Calculated properties

| crystal | space group | system | theory | result |
|---|---|---|---|---|
| ScAl3Te6 | P-31c | - | r²SCAN+rVV10 | volume per atom 38.6 Å^3/atom |
| LiMg4CrF12 | P21212 | (310) surface | DFT-r2SCAN | ΔE_ads(CO) with the XC functional of this run -1.09 eV; CO bond distance in the adsorbed state 1.118 Å |
| TbPt2Sn | P63/mmc | - | DFT-r2SCAN | bulk elastic modulus 142 GPa |
| BaDyAgSe3 | Cmcm | - | DFT-r2SCAN | volume per atom 27.1 Å^3/atom |
| Na3LiMo6Se8 | P-1 | - | DFT-r2SCAN | ΔH_f -0.87 eV atom⁻¹ |
| TiGe6NbMoF24 | P1 | - | r²SCAN+U+rVV10 | bulk elastic modulus 19 GPa |
| Hg2SiTe4 | I-4 | - | r²SCAN+rVV10 | shear elastic modulus 17 GPa; Young's modulus (Y) 44 GPa |
| HfZrO4 (HZO) | P21 | (111)-oriented surface | DFT-r2SCAN | surface energy 1.39 J m⁻² |
| RbTh2(AsO4)3 | C2/c | - | DFT-HSE06 | calculated band-gap energy 6.19 eV |
| Ca2Eu(BO3)2 | C2/c | (20-1)-oriented surface | DFT-r2SCAN | vacuum work function 1.73 eV |
| cinnabar mercury telluride | P3121 | (11-20)-oriented surface | r²SCAN+rVV10 | surface energy 0.35 J m⁻² |
| NaBiTiO4 | P21/c | (100)-oriented surface, against: CdTe | r²SCAN+rVV10 | semilocal ionization energy 5.25 eV; electron affinity E_ea calculated with a semilocal XC functional 2.17 eV |